DFT results

Formula & Case & Method & Remark & Result \\
\hline
amorphous Si3N4 with 4.3×10¹⁴ cm⁻² NH2 and 4.3×10¹⁴ cm⁻² NH & MoOF4 adsorbed on a full inhibitor layer of acetic acid (bound by AcOH + NH2* → C2H3O2* + NH3; 4.3 per nm²), slab cell with a surface area of 1.16 nm² & transition-state theory on HSE06-D3(BJ)//r2SCAN+rVV10 & not checked against measurements; one patch of a glass that a learned potential made; the slab has a lower form; with estimated vibrations & Arrhenius activation energy of molecular desorption (400 °C) 1.11 eV; log10 of the rate constant of molecular desorption in s⁻¹ (250 °C) 5.1; log10 of the rate constant of molecular desorption in s⁻¹ (400 °C) 7.5; log10 of the rate constant of molecular desorption in s⁻¹ (550 °C) 9.0 \\
clean Cu(111) surface & tetrakis(dimethylamido)hafnium adsorbed on a full inhibitor layer of CF3COOH (bound by CF3COOH → C2O2F3* + ½ H2; 6.1 per nm²), slab cell with a surface area of 1.48 nm² & transition-state theory on optB88-vdW//r2SCAN+rVV10 & not checked against measurements; the adsorbed precursor is ionized, so this holds only at about one per cell; with estimated vibrations & Arrhenius activation energy of molecular desorption (250 °C) 1.22 eV; log10 of the rate constant of molecular desorption in s⁻¹ (150 °C) 4.6; log10 of the rate constant of molecular desorption in s⁻¹ (250 °C) 7.4; log10 of the rate constant of molecular desorption in s⁻¹ (350 °C) 9.2 \\
clean W(110) surface & Mo(C6H6)2 adsorbed on a full inhibitor layer of butanethiol (bound by BuSH → C4H9* + S* + ½ H2; 2.7 per nm²), less one molecule per cell,, slab cell with a surface area of 1.48 nm² & transition-state theory on rev-vdW-DF2//r2SCAN+rVV10 & not checked against measurements; a structure isn't fully relaxed; the inhibitors move aside, over an unknown barrier; with estimated vibrations & Arrhenius activation energy of molecular desorption (250 °C) 2.67 eV; log10 of the rate constant of molecular desorption in s⁻¹ (150 °C) -14.2; log10 of the rate constant of molecular desorption in s⁻¹ (250 °C) -8.1; log10 of the rate constant of molecular desorption in s⁻¹ (350 °C) -4.0 \\
non-crystalline SiO2 with 4.1 surface OH groups per square nanometer & RuO4 adsorbed on a full inhibitor layer of butanoic acid (bound by nPrCOOH + OH* → C4H7O2* + H2O; 3.4 per nm²), slab cell with a surface area of 1.45 nm² & transition-state theory on optB88-vdW//r2SCAN+rVV10 & not checked against measurements; one patch of a glass that a learned potential made; the slab has a lower form; with estimated vibrations & Arrhenius activation energy of molecular desorption (250 °C) 0.48 eV; log10 of the rate constant of molecular desorption in s⁻¹ (150 °C) 9.6; log10 of the rate constant of molecular desorption in s⁻¹ (250 °C) 10.7; log10 of the rate constant of molecular desorption in s⁻¹ (350 °C) 11.5 \\
non-crystalline HfO2 with 6.7 surface OH groups per square nanometer & (1,3-cyclohexadiene)(p-cymene)ruthenium adsorbed, slab cell with a surface area of 1.19 nm² & transition-state theory on optB88-vdW//r2SCAN+rVV10 & not checked against measurements; one patch of a glass that a learned potential made & Arrhenius activation energy of molecular desorption (250 °C) 1.50 eV; log10 of the rate constant of molecular desorption in s⁻¹ (150 °C) 0.7; log10 of the rate constant of molecular desorption in s⁻¹ (250 °C) 4.2; log10 of the rate constant of molecular desorption in s⁻¹ (350 °C) 6.5; log10 of the rate constant of molecular desorption in s⁻¹ (450 °C) 8.1 \\
amorphous RuO2 film on Ru(0001) bearing 3.8 OH/nm² (model of the native oxide on Ru) & MoCl5 adsorbed, slab cell with a surface area of 1.57 nm² & transition-state theory on optB88-vdW//r2SCAN+rVV10 & not checked against measurements; includes a change of the surface's moments; includes a rearrangement of the surface; its electronic state is in doubt; one patch of a glass that a learned potential made & Arrhenius activation energy of molecular desorption (250 °C) 2.28 eV; log10 of the rate constant of molecular desorption in s⁻¹ (150 °C) -8.8; log10 of the rate constant of molecular desorption in s⁻¹ (250 °C) -3.6; log10 of the rate constant of molecular desorption in s⁻¹ (350 °C) -0.1; log10 of the rate constant of molecular desorption in s⁻¹ (450 °C) 2.5 \\
clean Mo(110) surface & MoCl5 adsorbed on a full inhibitor layer of pivalic acid (bound by tBuCOOH → C5H9O* + O* + ½ H2; 2.6 per nm²), slab cell with a surface area of 1.54 nm² & transition-state theory on rev-vdW-DF2//r2SCAN+rVV10 & not checked against measurements; it binds more strongly between the inhibitors; the adsorbed precursor is ionized, so this holds only at about one per cell; with estimated vibrations & Arrhenius activation energy of molecular desorption (400 °C) 0.67 eV; log10 of the rate constant of molecular desorption in s⁻¹ (250 °C) 10.4; log10 of the rate constant of molecular desorption in s⁻¹ (400 °C) 11.8; log10 of the rate constant of molecular desorption in s⁻¹ (550 °C) 12.7 \\
bare TiN(100) & MoOCl4 adsorbed on a full inhibitor layer of butanethiol (bound by BuSH → C4H9S* + ½ H2; 5.6 per nm²), 1.78 nm² cell & transition-state theory on r2SCAN+rVV10 & not checked against measurements; its electronic state is in doubt; the adsorbed precursor is ionized, so this holds only at about one per cell; the reference layer relaxed to a lower form; with estimated vibrations & Arrhenius activation energy of molecular desorption (400 °C) 1.05 eV; log10 of the prefactor of molecular desorption in s⁻¹ (400 °C) 16.6; log10 of the rate constant of molecular desorption in s⁻¹ (250 °C) 6.5; log10 of the rate constant of molecular desorption in s⁻¹ (400 °C) 8.8; log10 of the rate constant of molecular desorption in s⁻¹ (550 °C) 10.2 \\